First-principles data

With r2SCAN meta-GGA, we obtain for Sc6As3Se2S (C2/m) a nearest-neighbour bond length d(Sc–As) of 2.66 Å, a nearest-neighbour bond length d(Sc–S) of 2.69 Å and a nearest-neighbour bond length d(Sc–Se) of 2.77 Å. Calculations on Na2UO2(P2O7) (Pna2_1) with r2SCAN meta-GGA yield a nearest-neighbour bond length d(P–O) of 1.50 Å, a nearest-neighbour bond length d(U–O) of 1.78 Å and a nearest-neighbour bond length d(Na–O) of 2.25 Å. With r2SCAN+rVV10, we obtain for Tl2AgInBr6 (P21/c) a nearest-neighbour bond length d(In–Br) of 2.69 Å, a nearest-neighbour bond length d(Ag–Br) of 2.80 Å and a nearest-neighbour bond length d(Tl–Br) of 3.30 Å. With r2SCAN meta-GGA, we obtain for the Co-Ir-Al compound CoIr2Al4 (R-3m) a nearest-neighbour bond length d(Ir–Al) of 2.49 Å and a nearest-neighbour bond length d(Co–Al) of 2.57 Å. Calculations on LaCmPo6 (Amm2) with r2SCAN+rVV10 yield a closest Po–Po contact distance of 3.21 Å, a Cm–Po nearest-neighbor distance of 3.33 Å and a nearest-neighbour bond length d(La–Po) of 3.36 Å. Calculations on C18H15IO2S (P2_1) with r2SCAN+rVV10 yield a nearest-neighbour bond length d(C–H) of 1.08 Å, a nearest-neighbour bond length d(C–O) of 1.22 Å, a closest C–C contact distance of 1.36 Å, a nearest-neighbour bond length d(C–S) of 1.72 Å and a nearest-neighbour bond length d(C–I) of 2.10 Å. With r2SCAN+rVV10, we obtain for C30H24F6N8O8S2Zn (P-1) a nearest-neighbour bond length d(O–H) of 0.98 Å, a nearest-neighbour bond length d(N–H) of 1.02 Å, a nearest-neighbour bond length d(C–H) of 1.08 Å, a nearest-neighbour bond length d(C–N) of 1.28 Å, a nearest-neighbour bond length d(C–F) of 1.33 Å and a closest C–C contact distance of 1.38 Å. Calculations on NaCo2InF8 (Cmmm) with r2SCAN+U yield a nearest-neighbour bond length d(Co–F) of 2.02 Å, a nearest-neighbour bond length d(In–F) of 2.07 Å and a nearest-neighbour bond length d(Na–F) of 2.19 Å. With r2SCAN meta-GGA, we obtain for the Zr-Pd-Bi compound Zr6PdBi2 (P-62m) a nearest-neighbour bond length d(Zr–Pd) of 2.71 Å and a nearest-neighbour bond length d(Zr–Bi) of 3.06 Å. Calculations on the Cr-Au-Al compound CrAu6Al2 (Fmmm) with r2SCAN meta-GGA yield a nearest-neighbour bond length d(Au–Al) of 2.66 Å and a nearest-neighbour bond length d(Cr–Au) of 2.75 Å. With r2SCAN meta-GGA, we obtain for the Sc-Mg-Cu-Zn compound ScMgCuZn (F-43m) a nearest-neighbour bond length d(Mg–Cu) of 2.79 Å, a nearest-neighbour bond length d(Sc–Cu) of 2.79 Å and a nearest-neighbour bond length d(Sc–Zn) of 2.79 Å. With r2SCAN+rVV10, we obtain for BiI2F (Immm) a nearest-neighbour bond length d(Bi–F) of 2.26 Å and a nearest-neighbour bond length d(Bi–I) of 3.09 Å. Calculations on Ba2Zn(BO3)2 (C2/m) with r2SCAN meta-GGA yield a nearest-neighbour bond length d(B–O) of 1.38 Å, a nearest-neighbour bond length d(Zn–O) of 2.08 Å and a nearest-neighbour bond length d(Ba–O) of 2.74 Å. Calculations on TiNbP (Pnma) with r2SCAN meta-GGA yield a nearest-neighbour bond length d(Nb–P) of 2.49 Å and a nearest-neighbour bond length d(Ti–P) of 2.58 Å. With r2SCAN meta-GGA, we obtain for the Ta-Cr-Pt compound TaCrPt6 (P4/mmm) a closest Pt–Pt contact distance of 2.76 Å, a nearest-neighbour bond length d(Ta–Pt) of 2.76 Å and a nearest-neighbour bond length d(Cr–Pt) of 2.79 Å. With r2SCAN+rVV10, we obtain for HAsO2 (Pna21) a nearest-neighbour bond length d(H–O) of 0.99 Å and a nearest-neighbour bond length d(As–O) of 1.79 Å.